When cubic Ti6IrBi (space group Pm-3, #200) is calculated with HISS, the wavenumber of the lowest-lying optical phonon at the Brillouin zone centre (negative if imaginary) is 99.99 cm^-1.